We ran GW (G0W0@PBEsol) on Be2Cd3SSe4 [I-4m2] (-3% biaxial strain in the (001) plane) and found that its computed band gap is 1.7 eV.
We ran hybrid DFT (HSE06) on ordered Zr2FePtSb0.5As1.5 [C2, no. 5] (-4.5% biaxial strain in the (100) plane, other dimensions held) and found that its computed band gap is 1.7 eV.
When Sc3WHf3N8 [R-3m] is calculated with hybrid DFT (HSE06), the computed band gap is 0.0 eV.
We ran DFT (PBEsol) on Ti6Fe5Al [Immm] (at 4 GPa) and found that its computed band gap is 0.0 eV.
We ran hybrid DFT (HSE06) on Pb2FeBiO6 [Fm-3m] (remark: doubtful) and found that its computed band gap is 1.2 eV.
We ran vdW-DF-C09 on MoW2S5Te [P3m1, no. 156] and found that its computed band gap is 0.3 eV.
We ran DD-r2SCANH on tetrabromosilane [C2/c, no. 15] and found that its computed band gap is 7.4 eV.
When ordered MgPt2Al0.5Ga1.5 [Fmm2, no. 42] is calculated with DFT (PBEsol), the computed band gap is 0.0 eV.
Experiment gives LaGaO3 (orthorhombic perovskite, Pnma) at ambient pressure a band gap of 4.4 eV. When rhombohedral LaGaO3 [R-3c] (at 3 GPa) is calculated with hybrid DFT (HSE06), the computed band gap is 5.7 eV.
We ran hybrid DFT (HSE06) on Ge3Si2C [P3m1, no. 156] (at 4 GPa) and found that its computed band gap is 0.0 eV.
We ran DFT (PBEsol) on VRbCl6 [C2/m, no. 12] and found that its computed band gap is 0.7 eV.
When unstrained BN (hexagonal, P63/mmc) is measured, the band gap is 5.95 eV (single crystal, direct, estimated from experiment). When h-boron nitride (-4.5% biaxial strain in the (0001) plane, other dimensions held) is calculated with GW (G0W0@PBEsol), the computed band gap is 5.6 eV.